Formula  Case  Theory  Remark  XPS chemical shift ΔEb of the Ga 2p level relative to its mean in the defect-free film [eV]
amorphous Ga-Zn oxide (Ga:Zn = 1:2)  Ga atom (neighbours O at 1.79, 1.80, 1.85 and 1.87 Å; nearest metal Zn at 3.21 Å; 2.52 Å from the defect) at interstitial H (charge +1; as a hydroxyl; nearest metals Zn at 2.5 Å, Ga at 2.5 Å, Zn at 2.6 Å, Zn at 2.9 Å and Zn at 3.1 Å)  HSE06 ΔSCF on r2SCAN geometries  not checked against measurements; a learned potential made the glass; without the cell's charged background, about 0.2 eV higher per unit of positive charge  0.10